First-principles data

| crystal | symmetry | system | method | computed smallest valence-to-conduction band gap at the same k-point [eV] |
|---|---|---|---|---|
| K2Pt | Fm-3m | (111) surface, 8.6 Å film | GW (G0W0 from r2SCAN) | 2.615 |
| Mg2STe | R3m | (11-20) surface, 6.4 Å film | DFT-HSE06 | 3.256 |
| Ba2InPbP | P2_1/m | - | DFT-HSE06 | 0.605 |
| CaAgAsO4 | I-4 | - | DFT-HSE06 | 3.622 |